Calculated properties

compound & symmetry & functional & hole effective mass m_h* harmonically averaged over directions [m₀] \\
\hline
Cs5CuSb2 & R-3m, no. 166 & PBEsol & 0.754 \\